DFT results

Calculations on the reaction MoCl5 → MoCl4* + Cl* at a full inhibitor layer of (dimethylamino)trimethylsilane (bound by SiMe3(NMe2) + F* → C2H6N* + SiC3H9F; 2.5 per nm²) on amorphous HfO2 with 6.7 F per nm² (1.19 nm² cell) with rev-vdW-DF2//r2SCAN+rVV10 (remark: not checked against measurements; one patch of a glass that a learned potential made; the slab has a lower form) yield a transition-state energy (relative to the separated reactants) of 0.11 eV, an activation barrier (from the adsorbed state) of 0.90 eV and a shift of the transition-state energy by the inhibitor (inhibited less uninhibited surface, each at its best site) of 1.33 eV.
With transition-state theory on r2SCAN+rVV10, we obtain for the reaction [C2H5S]* + Ru(EtCp)2 → EtCp* + [C2H5S]Ru(EtCp) (Ru(EtCp)2 = bis(ethylcyclopentadienyl)ruthenium) at a full inhibitor layer of ethanethiol (bound by EtSH → C2H5S* + ½ H2; 5.0 per nm²), less one molecule per cell, on TiN(100) (clean surface) (cell footprint 1.78 nm², gas pressure set to 10 Pa) (remark: not checked against measurements; from a constrained structure, not a true saddle; with estimated vibrations) a Arrhenius activation energy of the reaction from the adsorbed state (250 °C) of 2.26 eV, a log10 of the prefactor of the reaction from the adsorbed state in s⁻¹ (250 °C) of 13.5, a log10 of the rate constant of the reaction from the adsorbed state in s⁻¹ (250 °C) of -8.3 and a log10 of the reaction probability per collision (250 °C) of -26.7.
Calculations on RuO4 adsorbed on a full inhibitor layer of butyltrihydroxysilane (bound by Si(nBu)(OH)3 → SiC4H11O3* + ½ H2; 5.1 per nm²), less one molecule per cell, on clean Ru(0001) surface (in-plane cell area 1.57 nm²) with transition-state theory on optB88-vdW//r2SCAN+rVV10 (remark: not checked against measurements; the adsorbed precursor is ionized, so this holds only at about one per cell; the reference layer relaxed to a lower form; with estimated vibrations) yield a Arrhenius activation energy of molecular desorption (250 °C) of 1.10 eV, a log10 of the rate constant of molecular desorption in s⁻¹ (150 °C) of 2.3, a log10 of the rate constant of molecular desorption in s⁻¹ (250 °C) of 4.8 and a log10 of the rate constant of molecular desorption in s⁻¹ (350 °C) of 6.5.
With RPBE//r2SCAN+rVV10, we obtain for the reaction Ru(tmm)(CO)3 → Ru(tmm)(CO)2* + CO* (Ru(tmm)(CO)3 = tricarbonyl(trimethylenemethane)ruthenium) on (110) face of tungsten with a half monolayer of atomic oxygen adsorbed in threefold hollow positions (2×1 periodicity) (in-plane cell area 1.13 nm²) (remark: r2SCAN+rVV10 missed its lab check on barriers; a lower path may exist; the saddle may be that of another motion) a transition-state energy (relative to the separated reactants) of 1.57 eV.
With transition-state theory on r2SCAN+rVV10, we obtain for the reaction O-H* + Cu(hfac)2 → O-Cu(hfac)* + Hhfac (Cu(hfac)2 = bis(hexafluoroacetylacetonato)copper) on methylated a-SiO2 (SiOCH model) with 2.8 Si-CH3 and 1.4 OH per nm² (cell footprint 2.90 nm², gas pressure set to 10 Pa) (remark: this method missed its lab check on sticking probabilities; one patch of a glass that a learned potential made; the slab may have a lower form) a log10 of the net rate per site in s⁻¹, ignoring competing reactions (150 °C) of -3.5, a log10 of the net rate per site in s⁻¹, ignoring competing reactions (250 °C) of -3.3, a log10 of the net rate per site in s⁻¹, ignoring competing reactions (350 °C) of -3.1 and a log10 of the net rate per site in s⁻¹, ignoring competing reactions (450 °C) of -3.0.
Calculations on the reaction [C3H7O]* + Ru(EtCp)2 → EtCp* + [C3H7O]Ru(EtCp) (Ru(EtCp)2 = bis(ethylcyclopentadienyl)ruthenium) at a full inhibitor layer of isopropanol (bound by iPrOH → C3H7O* + ½ H2; 3.4 per nm²), less one molecule per cell, on clean Cu(111) surface (in-plane cell area 1.48 nm²) with optB88-vdW//r2SCAN+rVV10 (remark: not checked against measurements; a lower path may exist; an inhibitor lifts off the surface, over an unknown barrier; from a constrained structure, not a true saddle; the true top may be higher) yield a transition-state energy (relative to the separated reactants) of 2.05 eV and an activation barrier (from the adsorbed state) of 3.19 eV.
Calculations on the reaction [C6H6N]* + GaCl3 → Cl* + [C6H6N]GaCl2 at a full inhibitor layer of aniline (bound by aniline + OH* → C6H6N* + H2O; 4.5 per nm²), less one molecule per cell, on amorphous Al2O3 with 7.2 OH/nm² (cell footprint 1.11 nm², gas pressure set to 10 Pa) with transition-state theory on optB88-vdW//r2SCAN+rVV10 (remark: not checked against measurements; from a constrained structure, not a true saddle; one patch of a glass that a learned potential made; the slab has a lower form; with estimated vibrations) yield a log10 of the net rate per site in s⁻¹, ignoring competing reactions (150 °C) of -0.5, a log10 of the net rate per site in s⁻¹, ignoring competing reactions (250 °C) of 1.3 and a log10 of the net rate per site in s⁻¹, ignoring competing reactions (350 °C) of 1.3.
Calculations on the reaction N-H* + Ru(EtCp)2 → N-Ru(EtCp)* + EtCpH (Ru(EtCp)2 = bis(ethylcyclopentadienyl)ruthenium) at a full inhibitor layer of phenol (bound by phenol → C6H5O* + H*; 1.7 per nm²), less one molecule per cell, on amorphous Si3N4 with 4.3 NH2 and 4.3 NH per nm² (1.16 nm² cell, gas at 10 Pa) with transition-state theory on HSE06-D3(BJ)//r2SCAN+rVV10 (remark: not checked against measurements; an unconfirmed saddle; its edge-sharing tetrahedra may be unusually reactive; one patch of a glass that a learned potential made; the slab has a lower form; with estimated vibrations) yield a log10 of the net rate per site in s⁻¹, ignoring competing reactions (150 °C) of -20.7, a log10 of the net rate per site in s⁻¹, ignoring competing reactions (250 °C) of -15.3 and a log10 of the net rate per site in s⁻¹, ignoring competing reactions (350 °C) of -12.3.